Simulation summary

Calculations on a Zn atom (neighbours O at 1.94, 1.99, 2.02 and 2.05 Å; nearest metal Ga at 3.07 Å; 3.26 Å from the defect) at an O vacancy (charge +1; the missing O was bonded to 2 In and 1 Ga; nearest metals In at 2.0 Å, Ga at 2.0 Å, In at 2.7 Å, Ga at 2.9 Å and Zn at 3.3 Å) in low-density amorphous InGaZnO4 (5.53 g/cm³) with LAK on r2SCAN geometries (remark: not checked against measurements; a learned potential made the glass; the isotropic part lacks core polarization; this form is never the stable one in HSE06) yield an A_iso(⁶⁷Zn) of -7.1 MHz, a ⁶⁷Zn hyperfine tensor eigenvalue closest to zero of -6.7 MHz, a ⁶⁷Zn hyperfine principal value (intermediate in magnitude) of -7.1 MHz and a ⁶⁷Zn hyperfine coupling A_zz (largest-magnitude principal value) of -7.5 MHz.
Calculations on the initial uptake of HfCl4 after the inhibitor (dimethylamino)trimethylsilane (100 Pa; a layer with a one-molecule gap in each cell wherever it stays) on clean Ru(0001) compared with amorphous HfO2 with an OH density of 6.7 nm⁻² (precursor pressure at the surface 10 Pa) with transition-state theory on rev-vdW-DF2//r2SCAN+rVV10 (no better than guessing on published processes) (remark: this method missed its lab check on sticking probabilities; first steps on ideal surfaces, not a film's selectivity; one patch of a glass that a learned potential made; this approach missed its lab check on selectivity; uptake on HfO2 may be too high; uptake on Ru(0001) may be too high) yield a log10[uptake rate on Ru(0001) / uptake rate on HfO2] at 150 °C of 0.0 and a log10[uptake rate on Ru(0001) / uptake rate on HfO2] at 250 °C of 0.0.
With r2SCAN ΔSCF, we obtain for a vacancy of O next to a vacancy of O in alpha-quartz SiO2 in P3221 (charge +2, atom: Si with 2 O at 1.57 to 1.59 Å and 1 Si at 2.41 Å, 1.3 Å from the defect) (remark: such values missed their lab check; the frozen core may make Si's shifts 10 to 20% too large) a final-state relaxation contribution to the Si 2p BE shift from the perfect-lattice value of -0.50 eV.
With r2SCAN, we obtain for a free-standing 1.17 nm diameter [100] nanowire of IrAl in No. 221 (24-atom Al12Ir12 repeat unit, axial transport at 300 K) (remark: not checked against measurements) a conductance in the ballistic limit (Fermi energy shifted by -0.2 eV) of 12.1 G₀, a conductance in the ballistic limit (Fermi energy shifted by -0.1 eV) of 11.4 G₀, a conductance in the ballistic limit (Fermi energy shifted by +0.1 eV) of 11.9 G₀ and a conductance in the ballistic limit (Fermi energy shifted by +0.2 eV) of 12.0 G₀.
Calculations on CF adsorbed on amorphous HfO2 with 6.7 OH per nm² (coverage 0.84 per nm², intact) with r2SCAN+rVV10 (remark: one small patch, and a learned potential made the glass; at best metastable, as a reacted form is lower in r2SCAN+rVV10; a bond of the surface opens) yield a length of the shortest adsorbate-to-surface C-Hf bond of 2.32 Å, a length of the shortest adsorbate-to-surface C-O bond of 1.33 Å, a d_min(H···F) for O-H···F hydrogen bonds donated by the surface of 1.95 Å and a largest change in d(C–F) from the free to the adsorbed molecule of 0.121 Å.
Calculations on polar orthorhombic (Pca21) ZrO2 with Y on 6.25% of the cation sites, Gd on 6.25% of the cation sites and compensating vacancies on 3.12% of the O sites (stress-free, one quasi-random Zr28Y2Gd2O62 cell) with LDA (remark: not checked against measurements; a more distorted form of the stress-free polar phase is lower) yield a unit-cell edge length a of 5.222 Å, a lattice constant b of 5.060 Å and a c lattice parameter of 5.109 Å.
With RPBE on rescaled r2SCAN geometries, we obtain for a neutral Rh monovacancy (V_Rh) in rhodium silicide in No. 62 (μ_Rh taken from the elemental phase) (remark: not checked against measurements) a formation energy of 2.73 eV.
Calculations on the solute Al on the (111) surface of Cu in Fm-3m (unreconstructed, with the A step (close-packed, with a square microfacet), on the vicinal (557) surface with terraces 12.4 Å wide, one Al per 7.6 Å of step, with Al as an adatom on the terrace, in an fcc hollow) with PBEsol yield a Δz above the unrelaxed top layer of the terrace of 1.82 Å and a nearest Al–Cu separation of 2.39 Å.
With RPBE, we obtain for Ru-vacancy-assisted migration of Ru-site Re in hcp ruthenium metal in No. 194 (path: the lowest for long-range travel) an activation barrier for hopping of 2.22 eV.
With PBEsol, we obtain for the band of the rock of SiH3 bonded to Ge (2 modes per cell) at the reacting site after the step SiH4(g) → SiH3* + H* (at the two atoms of one dimer (bare Ge and bare Ge)) on otherwise H-terminated Si(001)-2×1 (simulation cell of 2.4 nm²) (remark: not checked against measurements; the product may have lower forms; rough, from few k-points) an in-plane infrared intensity I_x + I_y per cell of 23 km/mol.
With LDA, we obtain for polar Pca2₁ HfO2 containing Ba on 3.12% of cation sites together with compensating O-site vacancies on 1.56% of O sites (biaxially strained (-3%) (001) film, single Hf31BaO63 SQS, coherent polarization reversal through the tetragonal structure) (remark: not checked against measurements) a barrier height for polarization switching of 95.7 meV per formula unit, an energy of the switched state relative to the initial state, with the dopant sites unchanged of 60.7 meV per formula unit and a P_s along c (ΔP/2) of 58.3 μC/cm².
With PBEsol, we obtain for AlN:B (8.33 cat%), layered hexagonal structure with the layers fixed flat (film constrained in plane to the (0001) net of the wurtzite phase, equibiaxial strain +1%, alloy modeled by one Al44B4N48 SQS) (remark: the same calculation in HSE06 missed its lab check) a calculated energy band gap (counting any defect levels) of 3.36 eV.